{"formula": "Ti2TaCu", "sg": "P4/mmm", "xc": "r2SCAN", "quadrupole coupling size (Ta) [MHz]": 719, "highest NQR line (Ta) [MHz]": 154, "field gradient Vzz (Cu) [×10²¹ V/m²]": -3.01, "field gradient's asymmetry (Cu)": 0.00, "quadrupole coupling size (Cu) [MHz]": 16.0, "highest NQR line (Cu) [MHz]": 8.02}
{"formula": "CaGa2Al", "sg": "Pnma, orthorhombic", "xc": "r2SCAN", "resistivity times mean free path along worst axis [×10⁻¹⁶ Ω m²]": 75.8}